DFT results

vdW-DF3-opt2 gives Zr3STe5 (P3m1, trigonal) a volume of 29 Å³ per atom.
DFT-PBEsol predicts that WBiBaNaO6 (F-43m, cubic) has a volume of 15 Å³ per atom.
SevenNet-l3i5 (machine-learned potential) predicts that GaAl3Sb3As (Pmm2) (+1.5% biaxial strain in the (100) plane) has a volume of 29 Å³ per atom.
DFT-HSE06 gives ε-Hf3N2 (at 4.5 GPa) a volume of 14 Å³ per atom.
vdW-DF3-opt1 predicts that Ga3MgCa2 (R-3m, rhombohedral) has a volume of 21 Å³ per atom.
DFT-r2SCAN predicts that Pt2AuCu (P4/mmm) has a volume of 15 Å³ per atom.
PET-OMAD-S (machine-learned potential) predicts that LuCN2F (Cmcm, orthorhombic) (remark: doubtful: it relaxed to a cell whose proportions differ from the given one's by over 8%) has a volume of 11 Å³ per atom.
DFT-r2SCAN predicts that CsAcSe2 (R-3m) has a volume of 39 Å³ per atom.